tetragonal tungsten disilicide, -1% biaxial strain in the (100) plane
functional: PBEsol
density of electronic states g(E) within roughly 0.2 eV on either side of the Fermi level: 0.083 states/eV per atom
energy relative to the unstrained structure: 4.858 meV/atom
average in-plane stress (σ<sub>xx</sub> + σ<sub>yy</sub>)/2 (tensile > 0): -5.668 GPa

InCuCo (P3m1), +1% biaxial strain in the (0001) plane
functional: LDA
density of electronic states g(E) within roughly 0.2 eV on either side of the Fermi level: 0.747 states/eV per atom
energy relative to the unstrained structure: 2.663 meV/atom
average in-plane stress (σ<sub>xx</sub> + σ<sub>yy</sub>)/2 (tensile > 0): 3.327 GPa